Computed values

S2 Sr3 Te1 (space group P-3m1); r2SCAN + SOC; bandgap (r2SCAN, SOC included) 1.69 eV
Ni8Ge2Sb (space group C2/m); r2SCAN; volume-normalised absorption cross-section of a small spherical particle in water over 400–700 nm 21 μm²/μm³; volume-normalised absorption cross-section of a small spherical particle in water over 700–1350 nm 5.7 μm²/μm³